| formula | space group | case | functional | volume [Å³/atom] |
|---|---|---|---|---|
| monoclinic Rb$_4$ZnCdGeSn | Cm, #8 | Cm-ordered, unlike-pair fraction 100% | r2SCAN | 38.5 |